Computed values

Compound & Symmetry & Case & Theory & Density of states within about 0.2 eV of the Fermi energy [states/eV per atom] & Strain energy [meV atom⁻¹] & Average in-plane normal stress (+ tensile, − compressive) [GPa] \\
\hline
Li₂Ga & Cmcm, No. 63 & (010) in-plane biaxial strain of +0.5% & r2SCAN & 0.213 & 0.013 & 0.386 \\